DFT results

DFT (r2SCAN) run on AgSb (space group P4/mmm, #123) finished: volume = 22.6 Å³ per atom
MACE-MPA-0 (machine-learned potential) run on MgCdZnTe3 (space group P3m1) (remark: without LO-TO splitting) finished: highest zone-center phonon frequency = 252 cm⁻¹